{"compound": "rhombohedral ordered Sn0.25Ge0.75Te", "space_group": "R3m", "method": "PET-OMAD-S (machine-learned potential)", "enthalpy of mixing ΔH_mix from the R3m end members GeTe and SnTe [meV per atom]": 18.28}